1. Ba2RuNbO6 (P4/mmm), biaxially strained by +2% in the (001) plane: SevenNet-l3i5 (machine-learned potential) energy relative to the unstrained cell 10.61 meV/atom, mean in-plane stress, positive in tension 5.980 GPa